## In2AuSrGe (I4mm)
rVV10 results
formation energy: -0.45 eV per atom

## alpha-zinc diphosphide (P43212), under uniaxial strain of -2.25% in the [001] direction
r2SCAN meta-GGA results
lattice constant a: 5.090 Å
lattice constant c: 18.02 Å
density: 3.622 g/cm³
mean distance to the nearest neighbour: 2.222 Å
shortest distance from Zn to its first shell of neighbours: 2.329 Å
longest distance from Zn to its first shell of neighbours: 2.387 Å
experimental value: unstrained ZnP2 (primitive tetragonal, P41212): a = 5.08, c = 18.69 Å (X-ray diffraction); unstrained ZnP2 (tetragonal, P41212): density = 3.51 g/cm³

## Ag3Pt (Pm-3m), under 8 GPa
vdW-DF2 results
lowest optical phonon at the zone centre (negative if imaginary): 107.9 cm⁻¹

## TlKO (R-3m)
rev-vdW-DF2 results
elastic constant C44: 9.31 GPa

## RbKCl2F2 (Cmcm)
HSE06 hybrid DFT results
calculated band gap: 4.66 eV

## Sc2Co3Ga (R-3m)
r2SCAN meta-GGA results
remark: without LO-TO splitting
highest zone-center phonon frequency: 342 cm⁻¹

## SnFe2Mn (Fm-3m)
HSE06 hybrid DFT results
remark: not the ground state; doubtful
volume: 15.5 Å³ per atom

## GaInBSb3 (Cm)
DFT (PBEsol) results
formation energy: 0.17 eV per atom

## CaMgC2N4 (P2/m)
DFT (PBEsol) results
volume: 12.4 Å³ per atom

## Ir7Nb (Fm-3m)
r2SCAN+SOC results
calculated band gap: 0.00 eV

## Ge5C3 (Cm), (001) in-plane biaxial strain of +2%
DFT (PBEsol) results
remark: without LO-TO splitting
highest zone-center phonon frequency: 916 cm⁻¹

## BaScCu2Ge2 (P-3m1)
r2SCAN meta-GGA results
resistivity at 300 K: 31.4 μΩ cm

## SnAl4Ga2La4Ge (Imm2)
r2SCAN meta-GGA results
density of states within about 0.4 eV of the Fermi level: 0.422 states/eV per atom
highest zone-centre vibration of the computed cell: 359.2 cm⁻¹

## CuRhTi (C2/c), (010) in-plane biaxial strain of +1.5%
r2SCAN meta-GGA results
remark: without LO-TO splitting
highest zone-center phonon frequency: 271 cm⁻¹

## GdTeSe2O (P4/nmm), [100]–[001] shear strain: +1.2%
DFT (PBEsol) results
net magnetic moment: 1.40 μB per atom

## Sr2BaCaMg2P2As2 (Cm)
DFT-LDA results
formation energy: -1.14 eV per atom

## AlRhZrMg (F-43m)
B3LYP results
calculated smallest direct gap: 1.892 eV

## Sn2Al2Mg4CaSr (Amm2)
PET-MAD-S 1.6 (machine-learned potential) results
remark: without LO-TO splitting
highest zone-center phonon frequency: 306 cm⁻¹

## Pb2Sn2S3Se (R3m)
HSE06 hybrid DFT results
calculated band gap: 0.25 eV

## ordered GaSb0.5P0.5 (P-4m2)
HSE06 hybrid DFT results
energy of mixing from GaP and GaSb in the F-43m structure: 77.61 meV/atom

## Al3In3P5Sb (Cm)
PET-OMat-S (machine-learned potential) results
lowest optical phonon at the zone centre (negative if imaginary): 47.24 cm⁻¹

## Sc6SiGeC2 (Fm-3m), (001) in-plane biaxial strain of -1.6%
r2SCAN meta-GGA results
remark: without LO-TO splitting
highest zone-center phonon frequency: 626 cm⁻¹

## scandium orthotantalate (I41md)
HLE17 results
hole mass (harmonic mean over directions): 2.507 m_e

## PdCo2Fe (P4mm)
DFT (PBEsol) results
lowest optical phonon at the zone centre (negative if imaginary): 118.3 cm⁻¹

## Bi2Te2SeS (P-1)
rev-vdW-DF2 results
formation energy: -0.23 eV per atom

## SnHgSTe (C2/m)
HSE06 hybrid DFT results
calculated band gap: 0.00 eV

## CuLiSc4 (Cmmm)
HSE06 hybrid DFT results
remark: without LO-TO splitting
highest zone-center phonon frequency: 374 cm⁻¹

## BiIn4 (P-3m1)
r2SCAN meta-GGA results
lattice constant a: 3.466 Å
lattice constant c: 13.38 Å
density: 7.972 g/cm³
mean distance to the nearest neighbour: 3.312 Å

## Sn7Ge6Pb3 (Pm)
HSE06 hybrid DFT results
calculated band gap: 0.00 eV

## CaCdSi2N4 (I-4)
B3PW91 results
calculated band gap: 3.78 eV

## aluminium orthovanadate (F-43m)
DFT (PBEsol) results
formation energy: -2.66 eV per atom

## ZrScSi2P2 (P4mm)
r2SCAN meta-GGA results
volume: 17.3 Å³ per atom